Calculated properties

SrCaTe2 in P4/mmm was studied in PBEsol, where its calculated E_g (direct) equals 1.467 eV.
LiMgPtSn in F-43m was studied in MACE-MPA-0 (machine-learned potential), where its bulk modulus equals 84 GPa.